When monoclinic MoTaHfSi6 in P2, no. 3 is calculated with AM05, the electronic DOS in a window of about ±0.2 eV centered on the Fermi energy is 0.281 states/eV per atom.
When trigonal C5Si3 in P3m1, no. 156 is calculated with RPBE, the electronic DOS in a window of about ±0.2 eV centered on the Fermi energy is 0.154 states/eV per atom.
When tetragonal PdSrO2 in P4/mmm, no. 123 (+1% biaxial strain in the (100) plane) is calculated with AM05, the electronic DOS in a window of about ±0.2 eV centered on the Fermi energy is 0.538 states/eV per atom and the mean carrier speed at the Fermi energy is 2.532 10⁵ m/s.
We ran DFT (PBE) on infinite-layer FeCaO2 in P4/mmm, no. 123 and found that its electronic DOS in a window of about ±0.2 eV centered on the Fermi energy is 0.470 states/eV per atom, its mean carrier speed at the Fermi energy is 3.486 10⁵ m/s, its near-EF spin polarization is -63.24 % and its maximum site-projected spin moment is 2.826 μB.
We ran DFT (PBE) on trigonal Cu3WTi2 in P3m1, no. 156 (at 15 GPa) and found that its electronic DOS in a window of about ±0.2 eV centered on the Fermi energy is 0.952 states/eV per atom.
When TiMoRu3Ir3 in P4mm (on the lattice of TiMoRu3Ni3) is calculated with WC, the electronic DOS in a window of about ±0.2 eV centered on the Fermi energy is 0.713 states/eV per atom.
We ran DFT (LDA) on CuAl3 in C2/m (on the lattice of AgAl3) and found that its electronic DOS in a window of about ±0.2 eV centered on the Fermi energy is 0.366 states/eV per atom.
We ran DFT (LDA) on tetragonal Au2Sc in I4/mmm, no. 139 and found that its electronic DOS in a window of about ±0.2 eV centered on the Fermi energy is 0.345 states/eV per atom and its mean carrier speed at the Fermi energy is 5.826 10⁵ m/s.
When rhombohedral ZnSnO2 in R-3m, no. 166 (at 12 GPa) is calculated with DFT (LDA), the electronic DOS in a window of about ±0.2 eV centered on the Fermi energy is 0.131 states/eV per atom.
We ran DFT (LDA) on hexagonal zirconium nitride in P63/mmc, no. 194 (+3% biaxial strain in the (0001) plane, other dimensions held) and found that its electronic DOS in a window of about ±0.2 eV centered on the Fermi energy is 0.251 states/eV per atom, its elastic strain energy is 42.52 meV per atom and its average in-plane normal stress (+ tensile, − compressive) is 18.51 GPa.
We ran PBE+D3(BJ) on hexagonal NbTiS4 in P-6m2, no. 187 and found that its electronic DOS in a window of about ±0.2 eV centered on the Fermi energy is 0.524 states/eV per atom.
When Sr2TiOsS6 in I4/m is calculated with LAK, the electronic DOS in a window of about ±0.2 eV centered on the Fermi energy is 0.556 states/eV per atom.